Simulation summary

Calculations on BAlN2 [P-4m2] with GW (G0W0 from PBE) yield a calculated min. direct gap of 4.476 eV.
Calculations on B6N5Sb [R32, rhombohedral] with optB86b-vdW yield a calculated min. direct gap of 1.045 eV.
Calculations on ScY2AlO6 [R3, rhombohedral] with SevenNet-l3i5 (machine-learned potential) yield an elastic modulus C44 of 70.44 GPa, an isotropic Poisson ratio (VRH) of 0.319, a polycrystalline longitudinal sound velocity of 7.340 km/s, a transverse acoustic velocity vT in polycrystalline form of 3.783 km/s and a Debye temperature derived from elastic moduli of 544.3 K.
Calculations on SnGe3Se2Te2 [Pm, monoclinic] with r²SCAN+rVV10 yield an atomic volume of 27.0 Å^3/atom.
Calculations on Ba2FeNbO6 [Amm2] (no spin) with PBE (remark: doubtful) yield a mean density of states in a window of roughly ±0.4 eV centred on EF of 0.557 states/eV per atom.
With PBEsol, we obtain for CaMgMn2Bi4 [Pmm2, orthorhombic] (pressurized to 6 GPa) an atomic volume of 22.3 Å^3/atom.
Calculations on spinel CdAl2O4 with PBEsol yield an E − E(Cmcm) of -83.50 meV/atom.
With B3LYP, we obtain for WMo3O12 [Pm, monoclinic] ((001) plane strained biaxially by +2.4%) a calculated E_gap of 3.36 eV.